compound, space group, system, method, CIELAB chroma, solar absorptance of a flat surface [%], daylight transmission through a film of thickness 10 nm [%], energy width of the hyperbolic regime [eV]
NdSbTe, #129, "wavelength: 633, thickness: 10", PBEsol, 9, 51, 38, 0.19
Nb2InC MAX phase, P63/mmc, "wavelength: 633, thickness: 10", r2SCAN, 6, 48, 24, 0.00
Re7B3, #186, "wavelength: 633, thickness: 10", r2SCAN, 4, 38, 16, 0.00
PmPd6Bi, #225, "wavelength: 633, thickness: 10", PBEsol, 4, 46, 24, 0.00
Zr3Rh4Ge4, Immm, "wavelength: 633, thickness: 10", r2SCAN, 3, 46, 21, 0.00